- LaPtGe (I41md, #109), compare: elements: DFT-LDA computed LDA band gap 0.00 eV; vs expt.: band gap 0 eV (tI12 (LaPtSi type), a metal, no gap)
- MgBe4TeSe4 (P21), compare: mixture: DFT-LDA computed LDA band gap 2.95 eV
- CuPdPtS3 (Imm2), compare: mixture: DFT-LDA computed LDA band gap 0.00 eV